At the hybrid DFT (HSE06) level, Cs2SrMnI5Br in I4mm shows a magnetic moment of 0.50 μ_B/atom.